## BeCd2Zn5Te8 (R3m), neutral Te vacancy (site 3 of 8), 48-atom cell, from the pure elements
MACE-MPA-0 (machine-learned potential) results
E_form: 2.66 eV

## BaPdSbO6 (P312), neutral Pd interstitial, 27-atom cell, from the pure elements
PBEsol results
E_form: -2.04 eV

## ScTi2Ru3 (P4/mmm, no. 123), neutral antisite titanium on the ruthenium sublattice (Ti_{Ru}) (next to 6 Ru, 4 Sc and 4 Ti), vs. pure elements, 54 atoms/cell
MACE-MPA-0 (machine-learned potential) results
E_form: 1.88 eV

## NbWMo14 (P4/mmm, no. 123), neutral hydrogen interstitial defect (H_{i}), vs. pure elements, 32 atoms/cell
r2SCAN results
E_form: 0.54 eV

## BaPtGa (P213, no. 198), neutral barium self-interstitial (Ba_{i}), vs. pure elements, 24 atoms/cell
BEEF-vdW results
remark: doubtful: it includes the strain energy of another functional's geometry
E_form: 2.40 eV

## Y5Co2Cu (Fmmm, no. 69), neutral boron interstitial defect (B_{i}), vs. pure elements, 32 atoms/cell
r2SCAN results
E_form: 0.09 eV

## Na16Ba6N (Im-3m, no. 229), neutral barium self-interstitial (Ba_{i}), vs. pure elements, 46 atoms/cell
PBEsol results
remark: doubtful: a label or description may not fit the structure that was computed
E_form: 0.93 eV

## Ti2VAu (P42/mmc), neutral Ti vacancy, 32-atom cell, from the pure elements
r2SCAN results
E_form: 2.13 eV

## RbVN2 (Fd-3m, no. 227), neutral nitrogen monovacancy (v_{N}), vs. pure elements, 32 atoms/cell
HSE06 results
remark: doubtful: it includes the strain energy of another functional's geometry
E_form: 2.88 eV

## ordered MoGe0.75Si1.25 (P4mm, no. 99), neutral silicon monovacancy (V_{Si}) (site 5 of 5), vs. pure elements, 48 atoms/cell
PBEsol results
E_form: 3.06 eV

## ordered Sc0.5Al0.5N (Pmc21, no. 26), neutral aluminum self-interstitial (Al_{i}), vs. pure elements, 32 atoms/cell
r2SCAN results
remark: doubtful: it includes the strain energy of another functional's geometry
E_form: 4.93 eV

## VPd14Ga (P4/mmm), neutral Pd vacancy (site 3 of 5), 32-atom cell, from the pure elements
r2SCAN results
E_form: 1.36 eV

## Sr2TiTaO6 (Fm-3m, no. 225), neutral antisite strontium on the titanium sublattice (Sr_{Ti}), vs. pure elements, 40 atoms/cell
PBEsol results
E_form: 5.29 eV

## BaGeAs2O8 (C2/m, no. 12), neutral arsenic monovacancy (V_{As}), vs. pure elements, 36 atoms/cell
r2SCAN+rVV10 results
E_form: 9.44 eV

## CaAu7 (Fm-3m, no. 225), neutral gold monovacancy (V_{Au}) (next to 10 Au and 2 Ca), supercell size: 32 atoms, chemical potential limit: Au-rich
PBEsol+SOC results
remark: doubtful: it includes the strain energy of another functional's geometry
E_form: 0.70 eV

## SrIrRh2Ga4 (R-3m, no. 166), neutral strontium monovacancy (V_{Sr}), vs. pure elements, 32 atoms/cell
r2SCAN results
E_form: 3.05 eV